triclinic Rb₂TlTiI₆ (P1̄, #2) | r²SCAN+U+rVV10 | n-type DOS effective mass: 6.9 m_e | conduction band effective density of states Nc at 300 K: 4.6e+20 cm⁻³ | separation between the lowest conduction band and the next one of the same spin: 0.02 eV | hole eff. mass: 3.5 m_e | density-of-states mass md* for holes: 7.0 m_e | effective density of states in the valence band at 300 K: 4.6e+20 cm⁻³